Simulation summary

* HgZnSTe (P3m1): DFT-PBE (remark: doubtful: it includes the strain energy of another functional's geometry) formation energy -0.34 eV per atom